Simulation summary

silicon carbide in P-6m2, +0.5% uniaxial strain along [11-20] by ωB97X => calculated band gap 7.15 eV; vs measured: unstrained SiC (hexagonal, P63mc): band gap 3.26 eV
Ba<sub>2</sub>CuO<sub>3</sub> in Immm by hybrid DFT (HSE06) => calculated band gap 0.00 eV